crystal; space group; case; method; remark; WF [eV]; experiment
monoclinic BaPd2SnSb(010) slab; P2_1/m; film thickness 4.7 Å; r²SCAN+SOC; -; 3.62; -
VNi; P4/nmm; (001) surface, 10.8 Å film; PBEsol+SOC; -; 3.86; -
monoclinic TiTa2Nb2(100) slab; C2/m; film thickness 13.4 Å; DFT (LDA); -; 3.63; -
tetragonal AuSn(110) slab; P4/mmm; film thickness 14.6 Å; DFT (PBEsol); -; 4.34; -
NiAu5; -; (100) film, about 13 Å thick ({100} on the underlying tetragonal axes), with Ag for the outermost Au; DFT (r2SCAN); -; 4.31; -
tetragonal VAgAl2(110) slab; P4/mmm; film thickness 7.8 Å; DFT (r2SCAN); -; 4.42; -
Hf2CoN2; I4/mmm; (001) surface, 5.8 Å film; hybrid DFT (HSE06); doubtful; 3.46; -
cubic RhPdAgIn(110) slab; F-43m; film thickness 9.0 Å; DFT (PBEsol); -; 4.76; -
NbWS2Te2; -; P dopant on a S site (P_S) (next to 2 Nb and 1 W) in a sheet, 1 in every 12 substituted; r²SCAN+SOC; doubtful: the cells may differ in a second way, such as a distortion that only some of them made, so their differences needn't come from the stated change; 5.00; -
elemental gallium-III(110) slab; -; film thickness 10.0 Å; DFT (PBEsol); -; 4.30; Ga (Cmce): work function = 4.2 eV (metallic)
SrPtZn; P63/mmc; (11-20) surface, 4.3 Å film; DFT (PBEsol); -; 2.99; -
tetragonal SrTiIr(100) slab; P4/nmm; film thickness 10.7 Å; SCAN+rVV10; -; 3.22; -
orthorhombic Fe2Pd6Au(010) slab; Fmmm; film thickness 11.4 Å; DFT (r2SCAN); -; 4.73; -
Hf2Ru; P4/mmm; (110) surface, 9.1 Å film; DFT (PBEsol); -; 4.20; -
orthorhombic MgAg2TeSe4(110) slab; Imma; film thickness 8.3 Å; v2-sregTM; -; 4.82; -
orthorhombic Sc2SbS(001) slab; Pnma; film thickness 19.6 Å; SCAN+rVV10; -; 2.58; -
Sr2Ir2Sn; C2/c; (100) surface, 9.9 Å film; HISS; -; 3.01; -
ruthenium monoboride; -; film with its surfaces parallel to the (10-10) planes, thickness ~12 Å, P replacing the outermost B atoms; DFT (r2SCAN); -; 5.16; -
tetragonal La2AsSe(001) slab; I4_1/amd; film thickness 6.1 Å; hybrid DFT (HSE06); doubtful; 2.65; -
monoclinic La2CoAg(010) slab; P2_1/m; film thickness 11.1 Å; mBEEF; -; 2.67; -
Au2Sn; I4/mmm; (101) surface, 6.8 Å film; r²SCAN+SOC; -; 4.49; -
hexagonal Sc2PBi(11-20) slab; P6_3/mmc; film thickness 7.6 Å; DFT (r2SCAN); -; 4.11; -
monoclinic PtAg3(010) slab; C2/m; film thickness 4.2 Å; DFT (PBEsol); -; 4.57; -
rhombohedral Sc4Ir2Rh(0001) slab; R-3m; film thickness 21.9 Å; DFT (r2SCAN); -; 2.83; -